Calculated properties

crystal; symmetry; system; theory; remark; result
tetragonal Ca2SrTi2O7; I4/mmm; -; r2SCAN+D3(BJ); -; "wavenumber of the lowest-lying optical phonon at the Brillouin zone centre (negative if imaginary) 62.78 cm^-1; average high-frequency dielectric constant 4.940; directionally averaged long-wavelength refractive index 2.223; refractive index difference n_e − n_o -0.015"
monoclinic Zr6In3CAs2; Cm; -; optPBE-vdW; -; enthalpy of formation -0.63 eV/atom
ScBiO3; Cc; -1.5% biaxial strain in the (001) plane; PBEsol; -; "total energy per atom referenced to zero strain 3.021 meV/atom; mean in-plane stress σ_∥ (positive = tensile) -2.455 GPa"
hexagonal ZrCu2Sn; P6_3/mmc; -; r²SCAN; -; average volume per atom 16.8 A^3/atom
monoclinic Ca2SnPtO6; C2/m; -; PBEsol; -; incompressibility 152 GPa
thortveitite-type indium germanate; -; +3.6% shear strain between [100] and [010]; r²SCAN; without LO-TO splitting; highest phonon wavenumber at q = 0 (without LO–TO splitting) 1020 cm^-1
RbKLi2Se2; P4mm; -; r2SCAN+D3(BJ); -; average volume per atom 24.8 A^3/atom
tetragonal LaIrSi; P4/nmm; -; HSE06; -; calculated minimum direct band gap 0.676 eV
cubic Mg4TeSe3; P-43m; -; PBEsol; -; incompressibility 45 GPa
trigonal Ga2AsSb; P3m1; -; PBEsol; -; "c44 27.75 GPa; Hill-averaged Poisson ratio 0.259; empirically estimated Vickers hardness 5.045 GPa; longitudinal sound velocity v_l (polycrystalline) 4.342 km/s; polycrystalline transverse sound velocity 2.475 km/s; elastic-constant Debye temperature T_D 277.9 K"
cubic V6PtIn; Pm-3; -; MACE-MPA-0 (machine-learned potential); -; enthalpy of formation -0.13 eV/atom
tetragonal Ba2SrInN; P4/mmm; -; MACE-MPA-0 (machine-learned potential); -; incompressibility 31 GPa